Crystal, Space group, System, Method, Remark, Result, experiment
ordered Mg0.5Zn0.5O, "Pna21, no. 33", -, "r2SCAN, for one domain at 0 K", -, size of the longitudinal piezoelectric coefficient d along c 15.8 pC/N, -
CsK2Sb (cesium potassium antimonide), "Fm-3m, no. 225", -, HSE06, -, computed least direct gap 1.61 eV, "band gap = 1.0 eV (cubic, p-type photocathode)"
Li2PdIn, "F-43m, no. 216", -, r2SCAN, -, computed band gap 0.00 eV, -
Ge2As2Te5, P-3m1, -, "r2SCAN with independent particles and optB86b-vdW's gap, where absorption reaches 1 per μm", "by direct transitions alone, 0.19 eV above the indirect gap", photon energy at which absorption reaches 1 per μm 0.44 eV, -
Hg3BO3, "R-3, no. 148", -, "an independent-particle absorption spectrum (r2SCAN, shifted to HSE06's gap)", -, birefringence at 589 nm 0.408; refractive index at 589 nm 2.64; computed height of the onset of absorption above the band gap 0.71 eV, -
L12 TiCo3, -, "wavelength: 633, thickness: 10", "r2SCAN, from the optical spectrum", -, plasma energy of the free electrons 4.65 eV, -
SrCuP, "P63/mmc, no. 194", -, r2SCAN, -, volume 20.7 Å³/atom, -
LiRu2B2, "I41/amd, no. 141", -, r2SCAN, -, energy of formation -0.23 eV/atom, -